Calculated properties

Calculations on an O atom (bonded to 2 In and 1 Zn; 3.86 Å from the defect) at an O vacancy holding one H (charge -1; as H on metal; the missing O was bonded to 2 Ga and 1 Zn; nearest metals Ga at 1.6 Å, Zn at 1.7 Å, Ga at 2.1 Å, Ga at 3.1 Å and Zn at 3.5 Å) in a-InGaZnO4 obtained at a quenching rate of 3 K ps⁻¹ with LAK on r2SCAN geometries (remark: such values missed their lab check; a learned potential made the glass; it may ionize in a larger cell; metals trap two of the electrons, and in HSE06 such forms are almost never as stable as charge +1) yield a ¹⁷O quadrupole coupling constant (C_Q) of 5.11 MHz.